Computed values

With r2SCAN, we obtain for V_As + H near the Al₂O₃/In₀.₅Ga₀.₅As(001) interface with cation termination (interface 1 (cation-terminated upper (001) face of In₀.₅Ga₀.₅As under Al₂O₃), 7.9 Å into In₀.₅Ga₀.₅As) (remark: one site in one model; a metastable level in HSE06; the same calculation in HSE06 missed its lab check) an E(+2/+1) − EV, with EV of In₀.₅Ga₀.₅As of 0.16 eV.
With HSE06, we obtain for V_As near the In₀.₅Ga₀.₅As/InP(001) interface, with the In₀.₅Ga₀.₅As pseudomorphic (in the In₀.₅Ga₀.₅As, 9.6 Å away from interface 2, site bonded to 2 gallium and 2 indium atoms) (remark: one site in one model; one charge is only metastable; this method missed its lab check) an E(+3/+1) − EV, with EV of In₀.₅Ga₀.₅As of -0.26 eV, a trap level (+3/+1) below EC of In₀.₅Ga₀.₅As of 0.78 eV, an E(+3/+1) − EV, with EV of InP of 0.20 eV, a trap level (+3/+1) below EC of InP of 1.12 eV, an E(+2/+1) − EV, with EV of In₀.₅Ga₀.₅As of -0.55 eV and a trap level (+2/+1) below EC of In₀.₅Ga₀.₅As of 1.07 eV.
Calculations on an As vacancy near the interface of pseudomorphic In0.5Al0.5As on In0.5Ga0.5As(001) (6.6 Å into the In0.5Ga0.5As from interface 1, at a site bonded to 2 Ga + 2 In) with HISS (remark: one site in one model; a metastable level in HSE06; the same calculation in HSE06 missed its lab check) yield an E(+3/+2) − EV, with EV of In₀.₅Ga₀.₅As of 0.17 eV.